Simulation summary

Within HISS, P on O's site in alpha-quartz SiO2 (P3221) (net spin 1 μB at charge +4 and 0 μB at charge +3, in a metastable form at charge +4) (remark: it has rearranged away from the named sites; one charge is never the lowest (negative U); an unsure charge correction; this method missed its lab check) is found to have a trap level E<sub>t</sub> − E<sub>v</sub> (3+/4+) of 1.32 eV and a trap depth E<sub>c</sub> − E<sub>t</sub> (3+/4+) of 7.65 eV.